crystal  system  method  remark  Al 2p3/2 binding energy (referenced to the vacuum level of the adsorbate-free surface, calibrated to one measured line) [eV]
AlN(0001) with a 3:4 ratio of adsorbed F to top-layer Al  surface Al atom (bonded to 3 N, and to F of the adsorbate; 1.8 Å below the adsorbate-free surface's top heavy atom) beside intact adsorbed HF, adsorbate coverage of 1.00 per nm²  r2SCAN ΔSCF on r2SCAN+rVV10 geometries  its lab check passed, but had no case like this; the slab has an unscreened polarization field; partly dissociated, with a bond stretched by over 18%; the slab's own field lowers the top's lines by roughly 0.55 eV against the substrate's; its calibration, in a metal, may not carry over; a bond of the surface opens  80.46
Al2O3(0001) (α phase, clean surface)  surface Al atom (bonded to 3 O, and to O of the adsorbate; 0.3 Å above the adsorbate-free surface's top heavy atom) beside intact adsorbed WOCl4, adsorbate coverage of 0.73 per nm²  HSE06 ΔSCF on r2SCAN+rVV10 geometries  its lab check passed, but had no case like this; partly dissociated, with a bond stretched by over 18%; its calibration, in a metal, may not carry over; at best metastable, as a reacted form is lower; a bond of the surface opens  78.74